When CaNiN (P42/mmc, #131) is calculated with r2SCAN+rVV10, the crystal density is 4.32 g/cm^3 and the E_coh is 4.76 eV atom⁻¹.